{"formula": "Cr2ZrCP", "sg": "No. 63", "xc": "r²SCAN", "bulk modulus [GPa]": 189}
{"formula": "AuCu3-type YTl3", "sg": "Pm-3m", "xc": "r²SCAN", "bulk modulus [GPa]": 54}
{"formula": "Ga2ZnAu", "sg": "No. 11", "xc": "r²SCAN", "bulk modulus [GPa]": 90}
{"formula": "Pd5Se", "sg": "No. 65", "xc": "r²SCAN", "bulk modulus [GPa]": 162}
{"formula": "AlZn2CuY4", "sg": "No. 166", "xc": "r²SCAN", "bulk modulus [GPa]": 67}
{"formula": "SnIn2NiO6", "sg": "No. 146", "xc": "r2SCAN+U", "bulk modulus [GPa]": 176}
{"formula": "ReInSr2O6", "sg": "No. 14", "xc": "r²SCAN", "bulk modulus [GPa]": 162}
{"formula": "Ga3V2Ti", "sg": "No. 65", "xc": "r²SCAN", "bulk modulus [GPa]": 122}
{"formula": "Zr5MnSb3", "sg": "P-62m", "xc": "r²SCAN", "bulk modulus [GPa]": 115}
{"formula": "SnAl3Au4Sr2", "sg": "No. 115", "xc": "r²SCAN", "bulk modulus [GPa]": 79}
{"formula": "Ga2IrRhNi2Ti2", "sg": "No. 115", "xc": "r²SCAN", "bulk modulus [GPa]": 203}
{"formula": "SnFeLaSrO6", "sg": "No. 7", "xc": "r2SCAN+U", "bulk modulus [GPa]": 168}